Computed values

rock-salt zirconium mononitride in Fm-3m, r2SCAN-optimized geometry | PBEsol + Boltzmann transport with a constant mean free path (remark: not checked against measurements) | [ρ(B) − ρ(0)]/ρ(0) (orbital, B ⊥ J, mean of three axes, Bλ = 100 T nm) 0.65 % | [ρ(B) − ρ(0)]/ρ(0) (orbital, B ⊥ J, mean of three axes, Bλ = 1000 T nm) 9.4 % | orbital Δρ∥/ρ0 averaged over three axes at Bℓ = 100 T·nm 0.42 % | orbital Δρ∥/ρ0 averaged over three axes at Bℓ = 1000 T·nm 3.9 %
amorphous Ta2O5 surface with an OH density of 4.7 nm⁻², reaction O-H* + Ru(EtCp)2 → O-Ru(EtCp)* + EtCpH (Ru(EtCp)2 = bis(ethylcyclopentadienyl)ruthenium), cell footprint 1.27 nm², gas pressure set to 10 Pa | transition-state theory on optB88-vdW//r²SCAN+rVV10 (remark: not checked against measurements; one patch of a glass that a learned potential made; the slab has a lower form) | kB T² d ln k_des/dT for the gaseous product at 250 °C 0.89 eV | common logarithm of k_des in s⁻¹ for the volatile product at 250 °C 11.1
gas-phase EI fragmentation GeBr3I + e⁻ → [GeBr2I]⁺ + Br + 2e⁻ | CCSD(T)//ωB97X-D3(BJ) (remark: not checked against measurements) | thermochemical threshold Eth(0 K) 10.89 eV
MnP-type rhodium silicide | RPBE//rev-vdW-DF2 | formation enthalpy -0.79 eV/atom [measured: RhSi (P213): formation enthalpy = -122.17 kJ/mol]